{"compound": "Ti3VS5Se3", "space_group": "P3m1", "system": "on the lattice of Mo3VS5Se3", "method": "optB86b-vdW", "net magnetization [μB/atom]": 0.06}
{"compound": "ferberite (FeO4W)", "system": "[100]–[010] shear strain: +0.75%", "method": "DFT (PBE)", "net magnetization [μB/atom]": 0.67}
{"compound": "Fe", "space_group": "I4/mmm", "system": "[100]–[001] shear strain: +4.5%", "measured": "Fe (bct, I4/mmm): saturation moment per atom = 2.2 μB (40 K, 0.8 nm film on MgO(001), Au capped, polarised neutron reflection)", "method": "DFT (PBEsol)", "net magnetization [μB/atom]": 0.00}
{"compound": "rock-salt NdS", "system": "(001) plane strained biaxially by -1%", "method": "DFT (PBE)", "net magnetization [μB/atom]": 1.81}